First-principles data

Within HSE, K2NaRhF6(110) surface in Fm-3m (film thickness 11.8 Å) is found to have a calculated Eg^dir of 4.094 eV.
Within HSE, CsLiMgS2(100) surface in I-4m2 (film thickness 8.3 Å) is found to have a calculated Eg^dir of 3.946 eV.
Within HISS, VN(110) surface in I41md (film thickness 7.5 Å) is found to have a calculated Eg^dir of 1.352 eV.
Within HISS+SOC, CsAgTeS3(001) surface in P21/c (film thickness 8.2 Å) is found to have a calculated Eg^dir of 3.407 eV.